Simulation summary

When tetragonal SnCdSe$_2$ [P$\bar{4}$m2, tetragonal] is calculated with PET-OMat-S (machine-learned potential), the V/N is 34.1 A^3/atom. We ran HISS on tetragonal Ba$_2$GeO$_4$ [I4/mmm, tetragonal] (+1% [001] uniaxial strain) and found that its V/N is 14.6 A^3/atom. We ran EAM (force field) on Fe3Al [Fm-3m] and found that its V/N is 12.5 A^3/atom. When rhombohedral Mg$_2$SeTe [R3m, rhombohedral] (biaxially strained by -3.6% in the (0001) plane) is calculated with HSE06, the V/N is 28.4 A^3/atom. When rhombohedral Mg$_2$Cu$_3$S$_4$Te [R3m, rhombohedral] is calculated with HSE06, the V/N is 21.1 A^3/atom. We ran rMS-RPBEl on trigonal MgTlBiCl$_6$ [P312, trigonal] and found that its V/N is 34.3 A^3/atom. When orthorhombic Cd$_3$HgTe$_4$ [Amm2, orthorhombic] is calculated with Stillinger-Weber (force field), the V/N is 36.7 A^3/atom. We ran MACE-MPA-0 (machine-learned potential) on Ga4In2PSb5 [P3m1] (+1.2% biaxial strain in the (11-20) plane) and found that its V/N is 30.7 A^3/atom.